At the SCAN+rVV10 level, CsNaMgO₂ (space group #15) shows an electron effective mass m* of 0.34 m_e.